First-principles data

CaPtN (P4_2/mmc), biaxial ε∥ = +4.5%, (110) plane
functional: PET-MAD-S 1.6 (machine-learned potential)
frequency of the lowest Γ-point optical mode (negative values denote imaginary frequencies): 45.80 1/cm